Calculated properties

At the r2SCAN level, Rb$_{3}$BiS$_{3}$ (P2$_{1}$3, #198) shows a crystal density of 3.85 g/cc, a decomposition energy (negative if stable) of -87 meV atom⁻¹ and an atomization energy per atom of 3.04 eV/atom.
According to HSE06, Cu$_{4}$MgBeSi$_{2}$Te$_{8}$ (P$\bar{4}$, #81) has a calculated band gap with SOC of 1.15 eV.
At the r2SCAN level, a (212) slab of Mg$_{2}$CrN$_{3}$ (P$\bar{1}$, #2) shows a surface energy of 0.83 J/m^2.
According to r2SCAN, LiAl5Te8 (P-42m) has a heat of formation of -0.62 eV/atom.
According to r2SCAN, the (010) surface of Mg11InSe8S4 (P1) has a surface energy of 0.50 J/m^2.
At the RPBE against the same mixture relaxed again level, Sr$_{16}$Hf$_{15}$TeO$_{48}$ (P1, #1) (compare: mixture) shows a RPBE energy relative to the mixture of competing phases of 21 meV atom⁻¹.
At the r2SCAN level, ZrGaGe (Cmcm, #63) shows a magnetic moment per atom of 0.00 μ_B/atom.
At the r2SCAN+rVV10 level, a (311) slab of galena (lead monosulfide) (Fm$\bar{3}$m, #225) shows a surface energy of 0.48 J/m^2.
At the r2SCAN+rVV10 level, a (10$\bar{1}$3) slab of Sc$_{6}$HfZr$_{2}$N$_{6}$ (P$\bar{3}$1m, #162) shows a surface energy of 2.43 J/m^2.
According to DD-RSH-CAM with spin-orbit coupling, Ba$_{5}$SrMg$_{2}$Si$_{4}$O$_{16}$ (P3m1, #156) has a calculated E$_{g}$ of 8.37 eV.
At the r2SCAN level, LaPdSn (Pnma, #62) shows an elastic shear modulus of 29 GPa and an elastic modulus of 77 GPa.
At the RPBE level, the (100) surface of Sr2Ga (Pnma) shows a carbon adsorption energy calculated with the RPBE functional of 2.38 eV.
According to r2SCAN, CaBiAlTiO$_{6}$ (R3, #146) has a magnetic moment per atom of 0.00 μ_B/atom.
At the r2SCAN+U level, a (10$\bar{1}$) slab of Ti$_{2}$VO$_{5}$ (C2/c, #15) shows an E$_{ads}$(H) on an anion of -0.41 eV.
According to r2SCAN+rVV10, SrPd4Sn12 (Im-3) has an elastic shear modulus of 12 GPa and an elastic modulus of 34 GPa.
At the r2SCAN level, Ni$_{4}$ZnGa$_{3}$ (Im$\bar{3}$m, #229) shows a heat of formation of -0.35 eV/atom.
According to r2SCAN, YPd (Pnma, #62) has a bulk modulus B$_{0}$ of 89 GPa.
At the r2SCAN level, a (011) slab of MnP-type molybdenum monoarsenide shows a work function Φ of 4.83 eV.
According to HSE06 (on a learned potential's structures, which DFT didn't relax again where its forces were small, with any size correction from that potential's own relaxations, and in HSE06's lattice), CaCeV$_{2}$O$_{8}$ (I$\bar{4}$m2, #119) (ion: H, by: interstitial, directions: 1) has a lowest barrier to long-range interstitial H migration with the HSE06 hybrid functional of 0.55 eV.
According to r2SCAN, a (10$\bar{1}$1) slab of TiCo$_{6}$Ge$_{6}$ (P6/mmm, #191) has a surface energy of 1.54 J/m^2.
At the r2SCAN+rVV10 level, MgIn2 (I4/mmm) shows a crystal density of 5.98 g/cc, a decomposition energy (negative if stable) of 32 meV atom⁻¹, an atomization energy per atom of 2.44 eV/atom and a density of states at the Fermi level of 0.38 per eV per atom.
At the r2SCAN+rVV10 level, Li$_{2}$MgGeSe$_{4}$ (I$\bar{4}$2m, #121) shows a heat of formation of -1.03 eV/atom.
At the r2SCAN level, Lu$_{3}$ThV$_{4}$O$_{12}$ (Pm, #6) shows a largest local moment of 1.72 Bohr magnetons, a saturation magnetisation μ_0M_s of 0.00 T, a magnitude of the spin polarisation of the Fermi-level density of states of 0.00 % and a ferromagnetic stabilization energy relative to the lowest competing magnetic order of -12 meV per magnetic atom.
According to r2SCAN+rVV10, Tb$_{14}$As$_{4}$Se$_{15}$ (P1, #1) has a heat of formation of -2.09 eV/atom.